First-principles data

Task: estimate the r2SCAN+rVV10 result for Sr2PdAl (R3m, rhombohedral).
Answer: heat of formation -0.47 eV per atom

Q: What does r2SCAN with HSE06 band edges give for Ba on K's site in K3NaTh2O6 (C2/c) (site 8f at 0.23 0.08 0.5, in the growth that favours it most) (remark: further charges may be stable)?
A: The E_f(q = +1, EF = E_VBM) is -3.04 eV and the E_f(q = -1, EF = E_VBM) is 7.31 eV.

Task: estimate the PBE0 result for a S dopant on an O site neighboring a N interstitial in monoclinic HfO2 (remark: S_O–N_i(+6) may not be converged; S_O–N_i can rearrange into a lower defect; N_i can rearrange into a lower defect; a level of S_O–N_i may be missing).
Answer: E_bind (positive means attraction) for S_O^{••••} + N_i^{••} → (S_O–N_i)^{••••••} -0.94 eV

Task: estimate the r2SCAN with HSE06 band edges result for a Te dopant on a Sb site in NbFeSb (F-43m, cubic).
Answer: trap level Et − Ev (0/+1) 1.26 eV and trap depth Ec − Et (0/+1) 0.00 eV